First-principles data

## SiGe$_7$ in P3m1, no. 156, uniaxially strained by -4.5% along [0001], zero transverse strain
PET-OMAD-S (machine-learned potential) results
lowest optical phonon at the zone centre (negative if imaginary): 48.56 cm⁻¹